{"compound": "PtIrSi₂", "space_group": "Pmm2, No. 25", "system": "using the IrNiSi₂ cell parameters", "method": "DFT (PBEsol)", "computed band gap [eV]": 0.00}
{"compound": "Cd8Se3Te5", "space_group": "Pm", "system": "Pm order with 46% unlike pairs", "method": "MACE-MPA-0 (machine-learned potential)", "volume [Å³ per atom]": 34.2}
{"compound": "ordered HgS₀.₅Se₀.₅", "space_group": "P6₃mc, No. 186", "method": "DFT (PBE)", "lattice constant a [Å]": 4.337, "lattice constant c [Å]": 14.20, "density [g/cm³]": 7.355, "mean distance to the nearest neighbour [Å]": 2.630}
{"compound": "GeSi₂C₃", "space_group": "P3m1, No. 156", "method": "rVV10", "formation energy [eV per atom]": 0.49}
{"compound": "Bi₂Y₂AsCl", "space_group": "P3m1, No. 156", "method": "r2SCAN+rVV10", "volume [Å³ per atom]": 29.9}
{"compound": "As2SbTe2S", "space_group": "P-3m1", "method": "DFT-LDA", "remark": "without LO-TO splitting", "highest zone-center phonon frequency [cm⁻¹]": 205}
{"compound": "Ga3Al3P4As2", "space_group": "Pmm2", "method": "BLYP", "volume [Å³ per atom]": 23.1}
{"compound": "TaNa₂AsO₆", "space_group": "R3̄, No. 148", "method": "r2SCAN meta-GGA", "hole mass (harmonic mean over directions) [m_e]": 2.170}
{"compound": "ordered Hf₀.₅Zr₀.₅Se₂", "space_group": "P4̄m2, No. 115", "method": "DFT (PBEsol)", "volume [Å³ per atom]": 23.1}
{"compound": "ZnCdCaS₃", "space_group": "P3m1, No. 156", "system": "(0001) biaxial strain, ε = +2%", "method": "DFT (PBE)", "static dielectric constant": 10.3}
{"compound": "aluminium (Al)", "system": "relaxed from I4/mmm", "method": "DFT-LDA", "bulk modulus [GPa]": 84, "lab value": "bulk modulus = 75 GPa (adiabatic)"}
{"compound": "antiperovskite ZnNi₃N", "method": "DFT (PBE)", "remark": "without LO-TO splitting", "highest zone-center phonon frequency [cm⁻¹]": 578}
{"compound": "pyrite-type PdS2", "space_group": "Pa-3", "method": "AM05", "density of states within about 0.4 eV of the Fermi level [states/eV per atom]": 0.568}
{"compound": "FeCo7", "space_group": "Fmmm", "system": "-3% biaxial strain in the (010) plane", "method": "DFT (PBE)", "lattice constant a [Å]": 4.844, "lattice constant b [Å]": 7.316, "lattice constant c [Å]": 9.709, "density [g/cm³]": 9.042, "mean distance to the nearest neighbour [Å]": 2.405, "shortest distance from Fe to its first shell of neighbours [Å]": 2.422}
{"compound": "Na₂H₂OSe", "space_group": "Pm, No. 6", "system": "using the Na₂H₂OS cell parameters", "method": "HSE06@PBE", "computed smallest direct gap [eV]": 3.982}
{"compound": "lithium gadolinium double molybdate (LiGdMo₂O₈)", "space_group": "P2/c, No. 13", "method": "PBE+U", "net magnetic moment [μB per atom]": 0.58}
{"compound": "Cd4Se3Te", "space_group": "P3m1", "method": "HSE06@PBE", "computed band gap [eV]": 0.83}
{"compound": "half-Heusler BiNiSc", "method": "r2SCAN meta-GGA", "computed smallest direct gap [eV]": 1.173}
{"compound": "Si₃As₄", "space_group": "P31c, No. 159", "system": "(0001) biaxial strain, ε = -2.4%", "method": "WC", "computed band gap [eV]": 0.23}
{"compound": "GeSn2N4", "space_group": "P21/m", "system": "+5.4% shear strain between [100] and [010]", "method": "DFT (PBEsol)", "mean distance to the nearest neighbour [Å]": 1.924, "shortest distance from N to its first shell of neighbours [Å]": 1.837, "longest distance from N to its first shell of neighbours [Å]": 2.063}
{"compound": "Zn₃Cu₃OS₅", "space_group": "P3m1, No. 156", "system": "under 1 GPa", "method": "PBE+D3(BJ)", "change in volume [%]": -2.257}
{"compound": "Ta₂Y₂PbO₉", "space_group": "I4/mmm, No. 139", "system": "under 4 GPa", "method": "DFT (PBEsol)", "mean electron effective mass [electron masses]": 0.43}
{"compound": "M-type yttrium orthotantalate", "method": "SevenNet-l3i5 (machine-learned potential)", "energy relative to the P-4m2 structure [meV/atom]": -244.1}
{"compound": "GaIn₂AlN₄", "space_group": "Cm, No. 8", "method": "DFT (PBE)", "remark": "without LO-TO splitting", "highest zone-center phonon frequency [cm⁻¹]": 665}